Computed values

BeZn₃Te₄ in P4̄3m by PET-OMAD-S (machine-learned potential) -> G_VRH 27.17 GPa, isotropic Young's modulus in the Voigt–Reuss–Hill (VRH) scheme 69.37 GPa, highest Γ-point phonon frequency of the simulation cell 435.0 cm-1, mixing enthalpy with respect to F4̄3m ZnTe and F4̄3m BeTe 9.313 meV per atom, Hill-averaged Poisson ratio 0.277, polycrystalline P-wave velocity 3.958 km/s
BInN2 in I-42d by PBEsol -> G_VRH 123.4 GPa, isotropic Young's modulus in the Voigt–Reuss–Hill (VRH) scheme 313.7 GPa, C11 418.8 GPa, C12 143.0 GPa, C13 184.7 GPa
β-cristobalite SiO2 in I-42d, +0.75% biaxial strain in the (001) plane by PBEsol -> G_VRH 29.05 GPa, isotropic Young's modulus in the Voigt–Reuss–Hill (VRH) scheme 61.19 GPa, C11 84.41 GPa, C12 -40.42 GPa, C13 13.33 GPa; vs experimental value: unstrained SiO2 (amorphous): Young's modulus = 73 GPa (bulk); unstrained SiO2 (amorphous, glass): shear modulus = 31 GPa
Ga₂AlN₃ in I4̄m2, ε_biax = -0.5% in the (001) plane by PBEsol -> G_VRH 109.3 GPa, isotropic Young's modulus in the Voigt–Reuss–Hill (VRH) scheme 276.9 GPa, C11 382.4 GPa, C12 57.23 GPa, C13 154.8 GPa